Computed values

crystal  system  method  zero-point correction to the activation barrier (from the adsorbed state) [eV]  zero-point correction to the transition-state energy (relative to the separated reactants) [eV]  zero-point correction to the adsorption energy before reaction [eV]  zero-point correction to the reaction energy (from the separated reactants to the separated products) [eV]
hydroxylated anatase TiO₂(001) with 4.7 terminal OH/nm²  reaction O-H* + Ti(OMe)4 → O-Ti(OMe)3* + MeOH (first ligand exchange), 1.28 nm² cell  r2SCAN+rVV10  0.04  0.07  0.03  -0.01
α-cristobalite SiO2(101) with 4.9 single silanols per nm²  reaction O-Sn(NMe2)3* + N2H4 → O-Sn(NMe2)2(NHNH2)* + HNMe2 (co-reactant's ligand exchange; following O-H* + Sn(NMe2)4 → O-Sn(NMe2)3* + HNMe2; the grafted Sn is bonded to one O of the surface), 1.63 nm² cell  r2SCAN+rVV10  -0.07  -0.01  0.06  0.05